Simulation summary

PBEsol predicts that Sr3HfTaNbO9 in Amm2 (remark: doubtful: the cell and its end members may not have kept one structure) has an energy of mixing from Sr3HfNb2O9 and Sr3HfTa2O9 in the Cmmm structure of -3.699 meV/atom.